Q: What does HSE06+D3(BJ) give for C8H24Cl2AgN4O8 (P-1) (remark: doubtful: the cells may be in different spin or electronic states, so their differences needn't come from the stated change)?
A: The calculated bandgap is 0.0 eV.

Q: What does r2SCANh give for NOCl (Pnma) (at 1 GPa)?
A: The calculated bandgap is 2.6 eV.

Task: estimate the vdW-DF2 result for tetragonal Pt$_7$Ti (No. 139).
Answer: calculated bandgap 0.0 eV

Q: What does SCAN+rVV10 give for orthorhombic CrMo$_2$WC$_4$ (No. 44) (Imm2 site ordering, fraction of unlike pairs = 44%)?
A: The calculated bandgap is 0.0 eV.

Q: What does r²SCAN give for tetragonal Cu$_2$Cr (No. 139) (lattice fixed to that of CrAu$_2$)?
A: The calculated bandgap is 0.0 eV.

Q: What does HISS give for orthorhombic B$_6$AlPSb$_6$ (No. 44)?
A: The calculated bandgap is 1.4 eV.

Q: What does PBEsol+D3 give for hexagonal CdCaOS (No. 186) (uniaxial strain ε = +1% along [0001])?
A: The calculated bandgap is 1.6 eV.

Q: What does BLYP give for monoclinic ordered Sn$_{0.375}$Ge$_{0.625}$S (No. 8) (Cm site ordering, fraction of unlike pairs = 12%)?
A: The calculated bandgap is 0.0 eV.

Q: What does LDA give for SbCl3 (P-31m)?
A: The calculated bandgap is 2.2 eV.

Q: What does r²SCAN give for trigonal Bi$_2$HgAgSr$_2$ (No. 156)?
A: The calculated bandgap is 0.0 eV.

Q: What does GW (G0W0@r2SCAN) give for Mg4CdHgTe6 (P1)?
A: The calculated bandgap is 2.7 eV.

Task: estimate the HSE06 result for gamma-manganese sulfide (at 0.5 GPa) (remark: not the ground state; doubtful).
Answer: calculated bandgap 1.9 eV

Q: What does HSE03 give for cubic GaCoFeRu (No. 216)?
A: The calculated bandgap is 0.0 eV.

Task: estimate the vdW-DF3-opt2 result for K2NaYCl6 (R-3) (+3% biaxial strain in the (0001) plane).
Answer: calculated bandgap 4.9 eV

Task: estimate the HSE06 result for tetragonal VTl$_2$Cl$_5$Br (No. 107).
Answer: calculated bandgap 0.0 eV

Q: What does HSE06 give for rock-salt MgS (Fm-3m)?
A: The calculated bandgap is 3.8 eV.